Simulation summary

At the HSE06-D3(BJ)//r2SCAN+rVV10 with a CCSD(T) cluster correction level, the reaction (O)2AlCl* + H2O → (O)2Al(OH)* + HCl (co-reactant's ligand exchange; following O-H* + AlCl3 → O-AlCl2* + HCl and then O-H* + O-AlCl2* → (O)2AlCl* + HCl; the grafted Al is bonded to two O and one OH of the surface) on OH-terminated amorphous SiO2 (4.1 OH nm⁻²) (simulation cell of area 1.45 nm²) (remark: not checked against measurements; includes a rearrangement of the surface; one patch of a glass that a learned potential made) shows a pre-reaction adsorption energy (negative = energetically favorable) of -1.28 eV. According to RPBE//r2SCAN+rVV10, the reaction Si-H* + Ti(NMe2)4 → Si-NMe2* + TiH(NMe2)3 (ligand's swap with surface hydrogen) on Si(100)-(2×1), with one H on each dimer atom (1.18 nm² cell) (remark: not checked against measurements) has a pre-reaction adsorption energy (negative = energetically favorable) of 0.45 eV, a reaction energy with reactants and products at infinite separation of 0.74 eV, a reaction energy from isolated reactants to adsorbed products (before desorption) of 1.93 eV and an E_des of the gas-phase product of -1.19 eV. At the RPBE//r2SCAN+rVV10 level, the reaction H2(g) + C2H5* → H* + C2H6(g) (exchange with a surface group; the molecule's H atom bonds to the surface group's C atom, and the rest of the molecule stays on the surface) at a surface Ga atom on otherwise clean GaN(10-10) (a neighbouring N bears H, 1.32 nm² cell) (remark: not checked against measurements) shows a ΔE_ads before reaction (negative if bound) of 0.05 eV, an energy of the separated products relative to the separated reactants of 0.00 eV, a reaction energy from separated reactants to adsorbed products, before desorption of 0.15 eV and a desorption energy of the gas-phase product of -0.15 eV. At the HSE06-D3(BJ)//r2SCAN+rVV10 with a ωB97M-V cluster correction level, the etch step (*Ge)2(*SiH)Ge• + CHF3(g) → (*Ge)2(*SiH)GeF + CHF2(g) (the dangling bond taking F from CHF3) on Si0.5Ge0.5(100)-(2×1), with one H on each dimer atom (1.22 nm² cell) (remark: not checked against measurements; one random arrangement of the alloy) shows an energy of adsorption before reaction (negative = favourable) of -0.17 eV, a ΔE_rxn with reactants and products at infinite separation of 0.72 eV, a reaction energy from separated reactants to adsorbed products of 0.54 eV and a desorption energy E_des of the volatile product of 0.18 eV. According to rev-vdW-DF2//r2SCAN+rVV10, the reaction O-H* + V(NMe2)4 → O-V(NMe2)3* + HNMe2 (first ligand exchange) on hydroxylated alpha-Al2O3 (0001) surface with 15.3 bridging OH groups per square nanometre (surface supercell of 1.37 nm²) (remark: not checked against measurements) has a ΔE_ads before reaction (negative if bound) of -0.66 eV, an energy of the separated products relative to the separated reactants of -0.67 eV, a reaction energy for the lowest-energy site found, between separated reactants and separated products of -0.76 eV, a reaction energy from separated reactants to adsorbed products, before desorption of -1.18 eV and a desorption energy of the gas-phase product of 0.51 eV. According to rev-vdW-DF2//r2SCAN+rVV10, the etch step (*Ge)2GeF2 + H2O(g) → (*Ge)GeF2(OH) + *GeH (H2O breaking the Ge-Ge back bond; once the site has reacted with 1 HF) on (111) surface of germanium with every outermost atom terminated by a single hydrogen atom (in-plane cell area of 1.25 nm²) (remark: not checked against measurements) has an energy of adsorption before reaction (negative = favourable) of -0.30 eV and a reaction energy from separated reactants to product of 0.26 eV. According to RPBE//r2SCAN+rVV10, the etch step (*N)3SiF + HCl(g) → (*N)2SiClF + *NH (HCl breaking the Si-N back bond) on a-Si3N4 (NH2 areal density = 4.3 nm⁻², NH areal density = 4.3 nm⁻²) (reacting Si: initial d(Si-F) = 1.61 Å, d(Si-N) = 1.74, 1.74, 1.75 Å, 1.74 Å bond broken, 1.16 nm² supercell) (remark: not checked against measurements; a proton is already shared or passed in the adsorbed state; one patch of a glass that a learned potential made; one site of one small amorphous model; the surface is metastable, as it has a lower form) has an energy of adsorption before reaction (negative = favourable) of -0.57 eV. At the HSE06-D3(BJ)//r2SCAN+rVV10 level, the reaction OH* + EtOH → OEt* + H2O (surface group's replacement) on hydroxylated bixbyite In2O3(111) with 3.4 bridging OH/nm² (surface supercell of 1.78 nm²) (remark: not checked against measurements) shows a ΔE_ads before reaction (negative if bound) of -1.26 eV, an energy of the separated products relative to the separated reactants of -0.19 eV, a reaction energy from separated reactants to adsorbed products, before desorption of -0.96 eV and a desorption energy of the gas-phase product of 0.77 eV. At the HSE06-D3(BJ)//r2SCAN+rVV10 level, the reaction GeH4(g) → GeH3* + H* (dissociative adsorption; GeH3 goes to the In adatom and H to the N rest atom) at an adatom and the nearest rest atom (bare In and bare N) on clean InN(000-1)-2×2 with In adatoms (1.30 nm² cell) (remark: not checked against measurements) shows a ΔE_ads before reaction (negative if bound) of -0.54 eV and a reaction energy relative to the separated reactants of -3.56 eV. At the RPBE//r2SCAN+rVV10 level, the reaction O-Ta(NtBu)(NEt2)2* + H2O → O-Ta(NtBu)(NEt2)(OH)* + HNEt2 (co-reactant's ligand exchange; following O-H* + Ta(NtBu)(NEt2)3 → O-Ta(NtBu)(NEt2)2* + HNEt2; the grafted Ta is bonded to two O of the surface) on hydroxylated (-111) surface of monoclinic HfO2, bearing 2.3 terminal and 2.3 bridging OH groups per square nanometre (surface supercell of 1.31 nm²) (remark: not checked against measurements) shows a ΔE_ads before reaction (negative if bound) of -0.49 eV, an energy of the separated products relative to the separated reactants of -2.15 eV, a reaction energy for the lowest-energy site found, between separated reactants and separated products of -2.31 eV, a reaction energy from separated reactants to adsorbed products, before desorption of -0.76 eV and a desorption energy of the gas-phase product of -1.39 eV. At the rev-vdW-DF2//r2SCAN+rVV10 level, the reaction Cl(g) + H* → HCl(g) (abstraction by a radical) at a surface C atom on H-covered 4H-SiC(000-1) (0.98 nm² cell) (remark: not checked against measurements; a state is metallic, and so sensitive to the k-mesh; the surface has already gained unpaired spins) shows a pre-reaction adsorption energy (negative = energetically favorable) of -1.27 eV. According to RPBE//r2SCAN+rVV10, the reaction GeH4(g) → GeH3* + H* (dissociative adsorption; GeH3 goes to the Al atom and H to the N atom) at two top atoms that face each other across a trough (bare Al and bare N) on unpassivated clean AlN(10-10) surface (surface supercell of 1.23 nm²) (remark: not checked against measurements) has a ΔE_ads before reaction (negative if bound) of -0.07 eV and a reaction energy relative to the separated reactants of -1.37 eV. At the r2SCAN+rVV10 level, the reaction Mg(C5H5)2(g) → MgC5H5* + C5H5* (dissociative adsorption; MgC5H5 goes to the Ga atom and C5H5 to the P atom) at two top atoms that face each other across a trough (bare Ga and bare P) on clean GaP(110) (1.25 nm² cell) (remark: not checked against measurements) shows a ΔE_ads before reaction (negative if bound) of -1.07 eV and a reaction energy relative to the separated reactants of -0.24 eV. At the rev-vdW-DF2//r2SCAN+rVV10 level, the reaction H(g) + SiH2Cl* → SiH2* + HCl(g) (abstraction by a radical) at a surface C atom on diamond(001)-2×1, otherwise covered with H (H* on an C next to the site, 1.01 nm² cell) (remark: not checked against measurements) shows a ΔE_ads before reaction (negative if bound) of -0.10 eV, an energy of the separated products relative to the separated reactants of 0.12 eV, a reaction energy from separated reactants to adsorbed products, before desorption of -0.02 eV and a desorption energy of the gas-phase product of 0.14 eV. At the RPBE//r2SCAN+rVV10 level, the etch step *GaBr + Br2(g) → *GaBr-Br + Br (on 1 As), where Br is shared with Ga (Br2 splitting its Br-Br bond; once the site has reacted with 1 Br2) on pristine GaAs(110) (in-plane cell area of 1.35 nm²) (remark: not checked against measurements) shows an energy of adsorption before reaction (negative = favourable) of -0.23 eV and a reaction energy from separated reactants to product of -0.85 eV. According to rev-vdW-DF2//r2SCAN+rVV10, the ligand transfer F* + CH3COOH → CH3COO* + HF, which hands CH3COO to a top Hf atom (originally bonded to 6 F) on HfF4(100) (1.52 nm² cell) (remark: not checked against measurements) has an adsorption energy of the reactant in the initial state, negative when bound of -1.61 eV, a reaction energy from the separated reactants to the adsorbed products, before desorption of -0.71 eV and a reaction energy ΔE = E(separated products) − E(separated reactants), lowest-energy surface structure found of -0.62 eV. At the RPBE//r2SCAN+rVV10 level, the reaction N-H* + Ti(OiPr)4 → N-Ti(OiPr)3* + iPrOH (first ligand exchange) on TiN(111), with a full layer of NH in the places of the next N (surface supercell of 0.93 nm²) (remark: not checked against measurements) shows a ΔE_ads before reaction (negative if bound) of 0.63 eV, an energy of the separated products relative to the separated reactants of 1.60 eV, a reaction energy for the lowest-energy site found, between separated reactants and separated products of 0.80 eV, a reaction energy from separated reactants to adsorbed products, before desorption of 2.65 eV and a desorption energy of the gas-phase product of -1.05 eV.